Simulation summary

crystal & space group & case & measured & theory & remark & result \\
\hline
monoclinic IO$_2$F (iodyl fluoride) & Cc & +3% biaxial strain in (010), no Poisson relaxation & - & PET-OMat-S+D3(BJ) (machine-learned potential) & - & lowest optical phonon at the zone centre (negative if imaginary) 76.62 cm⁻¹ \\
tetragonal ZrZnSn$_2$ & P4/mmm & pressure: 1.5 GPa & - & DFT-PBEsol & without LO-TO splitting & highest zone-center phonon frequency 193 cm-1 \\
cubic In$_4$Bi$_3$P & P-43m & - & - & PET-OMAD-S (machine-learned potential) & - & formation energy 0.03 eV/atom \\
TiNbMoGe & P4mm & - & - & PET-OMat-S (machine-learned potential) & - & elastic constant C44 61.16 GPa; Poisson's ratio (Hill average) 0.328; longitudinal speed of sound in a polycrystal 5.607 km/s; transverse speed of sound in a polycrystal 2.838 km/s; elastic Debye temperature 373.6 K \\
trigonal CdBe$_5$S$_4$Te$_2$ & P3m1 & - & - & PBEsol+SOC & doubtful: it includes the strain energy of another functional's geometry & formation energy -0.63 eV/atom \\
TiMoGe2Si2 & Amm2 & - & - & MS2 & - & density of states within about 0.2 eV of the Fermi level 0.407 states/eV per atom \\
zinc blende beryllium selenide & F-43m & under +4.5% shear between [001] and [110] & unstrained BeSe (zincblende, F-43m): smallest direct gap 5.5 eV (direct gap at zone centre) & DD-RSH-CAM & - & calculated smallest direct gap 5.442 eV \\
rhombohedral MgSnCl$_6$ & R-3 & - & - & DFT-PBEsol & - & density 3.160 g/cm³; mean distance to the nearest neighbour 2.466 Å; lattice constant a 6.194 Å; lattice constant c 16.88 Å; mean distance from the Sn site to its 6 nearest neighbours 2.459 Å \\
tetragonal Sc$_3$Ni$_2$Zn & P4/mmm & - & - & hybrid DFT (HSE06) & without LO-TO splitting & highest zone-center phonon frequency 266 cm-1 \\
MgLaRhSi2 & I-4m2 & - & - & WC & - & density of states within about 0.2 eV of the Fermi level 0.436 states/eV per atom \\
triclinic Cu$_2$ZnGeSe$_2$STe & P1 & - & - & DFT-PBEsol & - & density of states within about 0.4 eV of the Fermi level 0.129 states/eV per atom; highest zone-centre vibration of the computed cell 314.3 cm⁻¹; energy of mixing from Cu2ZnGeS3Te and Cu2ZnGeSe3Te in the Cm structure 3.221 meV/atom \\
rhombohedral CdHg$_4$SeTe$_4$ & R3m & +4.5% equibiaxial strain in (11-20) & - & Stillinger-Weber (force field) & - & volume 34.0 Å³/atom \\